DFT results

| formula | case | theory | remark | trace of the relaxation volume tensor [Å³] | strain derivative of the formation energy under tensile biaxial strain in the (001) plane [meV/%] | dE_f/dε (uniaxial stress ∥ [100], tensile ε > 0) [meV/%] |
|---|---|---|---|---|---|---|
| B1 tantalum carbide | Ta-site Cd | DFT (r2SCAN) | not checked against measurements | 4.5 | -155 | -66 |